According to r2SCAN+U, Mn1 O7 P2 (P21) (300 K) has a third- to second-order force ratio F3/F2 in percent at classical thermal displacements of 13, a four-phonon share of heat-carrying phonon scattering in per cent of 19 and a coherences' conductivity κC as a percentage of total lattice thermal conductivity of 6. At the r2SCAN+rVV10 level, Cu3 Se2 Ta1 Te2 (Cmm2) (600 K) shows a third- to second-order force ratio F3/F2 in percent at classical thermal displacements of 27, a four-phonon share of heat-carrying phonon scattering in per cent of 13 and a coherences' conductivity κC as a percentage of total lattice thermal conductivity of 4.